{"formula": "MgF₂ (110)", "case": "reaction Mg* + DME(g) → Mg(DME)* (DME = 1,2-dimethoxyethane) at a top Mg atom (originally bonded to 5 F), cell area 1.58 nm²", "xc": "RPBE//r²SCAN+rVV10", "remark": "not checked against measurements", "reaction energy of the ligand's uptake [eV]": -0.49}
{"formula": "bond scission step MoN(CO)₃* → Mo(CO)₃* + N* on the Mo/N-terminated (001) facet of β-Mo₂N", "xc": "rev-vdW-DF2", "remark": "this method missed its lab check", "activation barrier from the adsorbed reactant [eV]": 0.45}
{"formula": "Zn-site-doped InGaZnO₄ (R3m, Hf/(Hf + Zn) = 6.25 at.%, N_Hf = 7.7×10²⁰ cm⁻³)", "case": "crystalline, Ga and Zn in distinct layers, ordered neutral dopants, lattice constants fixed at pristine r2SCAN values, SOC neglected", "xc": "r2SCAN", "remark": "the same calculation in HSE06 missed its lab check", "calculated change in the band gap (undoped host with as many electrons in jellium) [eV]": 0.000, "rise of the absorption edge (undoped host with as many electrons in jellium) [eV]": 1.447, "optical effective mass (undoped host with as many electrons in jellium) [m_e]": 0.497, "unscreened plasma energy (undoped host with as many electrons in jellium) [eV]": 2.06}
{"formula": "isolated neutral Se–Tl diatomic system", "case": "lowest state found, impact parameter b = 0, vs. E_cm", "xc": "scalar-relativistic LDA", "remark": "not checked against measurements", "distance of closest approach (at 300 eV) [Å]": 0.944, "distance of closest approach (at 1000 eV) [Å]": 0.701, "distance of closest approach (at 3000 eV) [Å]": 0.513}
{"formula": "low-density amorphous structure of InGaZnO₄ at 4.75 grams per cubic centimetre", "case": "Ga atom (bonded to 4 O; 2.42 Å from the defect) at interstitial H (charge +1; as a hydroxyl; nearest metals Ga at 2.4 Å, Zn at 2.5 Å, Zn at 2.7 Å, Zn at 2.7 Å and Zn at 3.2 Å)", "xc": "r2SCAN", "remark": "such values missed their lab check; a learned potential made the glass; the sign means little, as η is near 1", "quadrupole coupling C_Q of ⁷¹Ga [MHz]": -18.0, "field-gradient asymmetry η": 0.94}
{"formula": "amorphous TiO2 with 4.1 OH per nm²", "case": "MoOCl4 adsorbed, 1.46 nm² cell, gas at 10 Pa", "xc": "transition-state theory on HSE06-D3(BJ)//r²SCAN+rVV10", "remark": "not checked against measurements; one patch of a glass that a learned potential made", "log10 of the equilibrium fractional coverage by the intact molecule, ignoring reactions (250 °C)": -1.8}
{"formula": "O vacancy near the interface of the (001) face of monoclinic HfO₂ on amorphous SiO₂", "case": "5.9 Å into the monoclinic HfO2 from interface 1, total charge +2, reaction: H in the O vacancy + H on a nearby anion → the vacancy + H2", "xc": "HSE06", "remark": "one path at one site in one model; not checked against measurements", "reverse barrier [eV]": 0.09}
{"formula": "the gas-phase dissociative electron attachment e⁻ + GeH(OMe)3 → Ge(OMe)3 + H⁻", "xc": "B2GP-PLYP-D3(BJ)//ωB97X-D3(BJ)", "remark": "not checked against measurements", "thermochemical threshold energy at 0 K [eV]": 2.92}
{"formula": "amorphous SiO2 with 4.1 OH per nm²", "case": "surface O atom (bonded to Si, and to Si of the adsorbate; accepting an H bond from O; 1.2 Å below the adsorbate-free surface's top heavy atom) beside reacted SiH2 (inserted into a surface Si-O bond), coverage 0.69 per nm²", "xc": "HSE06 ΔSCF on r²SCAN+rVV10 geometries", "remark": "its lab check passed, but had no case like this; one small patch, and a learned potential made the glass; the surface is metastable, as it has a lower form; other products may be lower", "core-level O 1s binding energy (from the vacuum level of the adsorbate-free surface, calibrated to one measured line) [eV]": 538.31, "core-level O 1s binding-energy shift (relative to the substrate's own line) [eV]": 0.14}
{"formula": "near-interface Si dangling bond (back bonds: 2 N, 1 O) in Si₄O₅N₂ on Si(001)", "case": "1.9 Å into the amorphous Si4O5N2 from interface 1, total charge 0, reaction: Si-H + HF → Si-F + H2", "xc": "RPBE", "remark": "one path at one site in one model; not checked against measurements", "forward barrier [eV]": 1.70, "reverse barrier [eV]": 2.57, "reaction energy (final less initial state) [eV]": -0.87}
{"formula": "F-terminated Si(100)-(2×1) (one F per dimer atom)", "case": "one impact of a neutral 25 eV Ar atom, incident along the normal, on a line that passes 1.28 Å from F 1.5 Å above the top and 1.26 Å from Si at the top, slab at 0 K, depths below the host's highest atom, negative above it", "xc": "r²SCAN molecular dynamics", "remark": "one trajectory, not a mean", "kinetic energy of the projectile (at 33.6 fs) [eV]": 14.78, "kinetic energy of the projectile (at 41.8 fs) [eV]": 9.60, "kinetic energy of the projectile (at 80.9 fs) [eV]": 0.53, "kinetic energy of the projectile (at 140 fs) [eV]": 1.63, "kinetic energy of the projectile (at 161 fs) [eV]": 1.78, "kinetic energy of the projectile (at 203 fs) [eV]": 1.77}
{"formula": "amorphous Al2O3 on amorphous InGaZn4O7", "case": "model's 2 O atoms bonded to two Al in the amorphous Al2O3 in a stack", "xc": "PBEsol on HSE06 geometries", "remark": "atoms' shifts narrowly missed their lab check; one small model of the interface; includes this model's interface dipole", "mean initial-state O 1s binding-energy shift (relative to the mean line inside the amorphous InGaZn4O7) [eV]": -1.53, "lowest initial-state O 1s binding-energy shift (relative to the mean line inside the amorphous InGaZn4O7) [eV]": -2.13, "highest initial-state O 1s binding-energy shift (relative to the mean line inside the amorphous InGaZn4O7) [eV]": -0.93}
{"formula": "amorphous Si3N4 with 4.3 F and 4.3 NH per nm²", "case": "reaction N-H* + MoCl5 → N-MoCl4* + HCl, 1.16 nm² cell", "xc": "r²SCAN+rVV10", "remark": "one patch of a glass that a learned potential made; the slab has a lower form", "H-Cl distance at the transition state (a bond that the reaction forms) [Å]": 1.45, "Mo-N distance at the transition state (a bond that the reaction forms) [Å]": 2.02, "N-H distance at the transition state (a bond that the reaction breaks) [Å]": 1.45, "Mo-Cl distance at the transition state (a bond that the reaction breaks) [Å]": 2.89, "lower bound on the transition state's imaginary frequency [cm-1]": 489, "zero-point correction to the transition-state energy (relative to the separated reactants) [eV]": -0.14}
{"formula": "polar orthorhombic (Pca21) ZrO2 with Zn on 3.12% of the cation sites and compensating vacancies on 1.56% of the O sites", "case": "(111) film at -2% biaxial strain, one quasi-random Zr31ZnO63 cell, single domain, axis 1 the long one and 3 along the polarization as counted from fluorite", "xc": "LDA", "remark": "not checked against measurements", "elastic constant C44 [GPa]": 81, "elastic constant C55 [GPa]": 89, "elastic constant C66 [GPa]": 124}
{"formula": "CH₃F adsorbed on Si-terminated t-WSi₂(112)", "xc": "rev-vdW-DF2", "remark": "this method missed its lab check", "adsorption energy (negative if bound) [eV]": -0.22, "formation energy (against CH4(g), HF(g) and H2(g)) [eV]": 0.90}
{"formula": "gas-phase ligand-exchange intermediate (reactants RhCl(CO)₂ + Al(C₂H₅)₃, products Rh(C₂H₅)(CO)₂ + Al(C₂H₅)₂Cl)", "case": "singlet state, after bond formation but before bond cleavage", "xc": "ωB97X-D3(BJ)", "Rh-Cl distance (bond that the reaction breaks) [Å]": 2.39, "Rh-Cl Mayer bond order (bond that the reaction breaks)": 0.52, "Al-C distance (bond that the reaction breaks) [Å]": 2.19, "Al-C Mayer bond order (bond that the reaction breaks)": 0.43, "Rh-C distance (bond that the reaction forms) [Å]": 2.20, "Rh-C Mayer bond order (bond that the reaction forms)": 0.55}